DFT results

LDA predicts that C₅O₅Sb₆ (space group #8) has a me* of 0.46 mₑ.
SCAN gives monoclinic O₂Zr a me* of 1.46 mₑ.
LDA predicts that zinc-blende GaP ((110) biaxial strain, ε = -2%) has a me* of 0.36 mₑ. In the lab, GaP (F-43m) shows an electron mass of 0.25 m_e (n-type, cyclotron mass, B along [100], pulsed-field cyclotron resonance).
PBE predicts that F₃O₄PSn₃ (space group #146) has a me* of 0.88 mₑ.
PBEsol+D3 gives trigonal Se (space group #154) (remark: doubtful: the gap is so narrow that the bands may be inverted) a me* of 0.05 mₑ.
PBE gives InLiMn₂Te₄ (space group #121) a me* of 0.80 mₑ.
PBEsol predicts that KNaNb₂O₆ (space group #160) ([0001]–[11̄00] shear strain: +3.6%) has a me* of 0.46 mₑ.
GLLB-SC predicts that CN₄Sn₂ (space group #41) has a me* of 0.58 mₑ.